Simulation summary

* tetragonal Y2O2Se (yttrium oxyselenide) (I4/mmm, tetragonal): SevenNet-l3i5 (machine-learned potential) atomic volume 18.1 Å³ per atom
* trigonal Cd3HgS2Te2 (P3m1, trigonal): r²SCAN+D3(BJ) (remark: doubtful: it includes the strain energy of another functional's geometry) E_f -0.53 eV/atom
* monoclinic Ru5Pt7 (Cm, monoclinic), neutral vacancy on the Ru sublattice (V_Ru) (site 1 of 5), 36 atoms per supercell: DFT (PBEsol) electronic density of states near the Fermi level (within about 0.4 eV) 1.028 states/eV per atom
* rhombohedral Ni5Sn (R32, rhombohedral), substitutional Zn on the Ni site (Zn_Ni) (next to 9 Ni and 3 Sn), 1-in-20 replacement: DFT (PBEsol) (remark: doubtful: the average over energy may be far from the value at the Fermi level itself, and can even change the other way) electronic density of states near the Fermi level (within about 0.4 eV) 1.328 states/eV per atom